Computed values

We ran DFT (r2SCAN) on CsAuCd₄As₂ [#166] and found that its formation energy per atom is -0.35 eV atom⁻¹.

We ran DFT (r2SCAN) on WTeO₆ [#149] and found that its formation energy per atom is -1.55 eV atom⁻¹.